1. antipolar orthorhombic (Pbca) HfO2 doped with 6.25 cat.% Pb, charge-compensated by oxygen vacancies on 3.12% of the O sites, fully relaxed Hf30Pb2O62 supercell, one special quasi-random structure: HSE06 on r²SCAN+rVV10 geometries (remark: not checked against measurements) ΔE_HOMO relative to the polar Pca2_1 phase, aligned at the anions -0.03 eV, conduction band edge relative to that of the polar Pca21 phase, with levels aligned at the anions 0.07 eV
2. antipolar orthorhombic ZrO2 (Pbca) with 6.25 cat.% Al, 6.25 cat.% Gd and charge-compensating oxygen vacancies (3.12% of O sites), fully relaxed Zr28Al2Gd2O62 supercell, one special quasi-random structure: HSE06 on r²SCAN+rVV10 geometries (remark: not checked against measurements; a more distorted form of the stress-free polar phase is lower; 4f levels left out) ΔE_HOMO relative to the polar Pca2_1 phase, aligned at the anions -0.08 eV, conduction band edge relative to that of the polar Pca21 phase, with levels aligned at the anions 0.36 eV
3. tetragonal (P42/nmc) HfO2 doped with 3.12 at.% Ce (cation basis), fully relaxed Hf31CeO64 supercell, one special quasi-random structure: HSE06 on r²SCAN+rVV10 geometries (remark: not checked against measurements) ΔE_HOMO relative to the polar Pca2_1 phase, aligned at the anions -0.19 eV, conduction band edge relative to that of the polar Pca21 phase, with levels aligned at the anions 0.07 eV
4. antipolar orthorhombic (Pbca) Hf0.5Zr0.5O2 doped with 12.5 cat.% Y, charge-compensated by oxygen vacancies on 3.12% of the O sites, fully relaxed Hf14Zr14Y4O62 supercell, one special quasi-random structure: HSE06 on r²SCAN+rVV10 geometries (remark: not checked against measurements) ΔE_HOMO relative to the polar Pca2_1 phase, aligned at the anions -0.07 eV, conduction band edge relative to that of the polar Pca21 phase, with levels aligned at the anions -0.07 eV
5. monoclinic ZrO2 (P21/c) with compensating vacancies on 1.56% of the O sites and 6.25 cat.% Y successively filling adjacent cation planes perpendicular to the b axis of the polar phase, no external stress, supercell composition Zr30Y2O63: HSE06 on r²SCAN+rVV10 geometries (remark: not checked against measurements) ΔE_HOMO relative to the polar Pca2_1 phase, aligned at the anions -0.02 eV, conduction band edge relative to that of the polar Pca21 phase, with levels aligned at the anions 0.13 eV
6. antipolar orthorhombic (Pbca) ZrO2 with Fe on 18.8% of the cation sites and compensating vacancies on 4.69% of the O sites, stress-free, one quasi-random Zr26Fe6O61 cell: HSE06 on r²SCAN+rVV10 geometries (remark: not checked against measurements) ΔE_HOMO relative to the polar Pca2_1 phase, aligned at the anions 0.08 eV, conduction band edge relative to that of the polar Pca21 phase, with levels aligned at the anions 0.12 eV
7. tetragonal (P42/nmc) phase of Hf0.5Zr0.5O2 doped with La on 18.8% of cation sites, with 4.69% of the O sites vacant for charge compensation, fully relaxed Hf13Zr13La6O61 supercell, one special quasi-random structure: HSE06 on r²SCAN+rVV10 geometries (remark: not checked against measurements; the polar phase is strongly distorted; the tetragonal cell is distorted, and is tetragonal only on average; nearer to cubic than to tetragonal) ΔE_HOMO relative to the polar Pca2_1 phase, aligned at the anions 0.16 eV, conduction band edge relative to that of the polar Pca21 phase, with levels aligned at the anions 0.12 eV
8. non-polar orthorhombic (Pbcn) HfO2 with Bi on 12.5% of the cation sites and compensating vacancies on 3.12% of the O sites, stress-free, one quasi-random Hf28Bi4O62 cell: HSE06 on r²SCAN+rVV10 geometries (remark: not checked against measurements) ΔE_HOMO relative to the polar Pca2_1 phase, aligned at the anions -0.13 eV, conduction band edge relative to that of the polar Pca21 phase, with levels aligned at the anions 0.14 eV